Simulation summary

* CuO₈Sn₆Zn (I4mm, tetragonal): MACE-MPA-0 (machine-learned potential) (remark: doubtful: it includes the strain energy of another functional's geometry) mixing enthalpy with respect to P4mm CuSn₃O₄ and P4mm ZnSn₃O₄ 2.143 meV per atom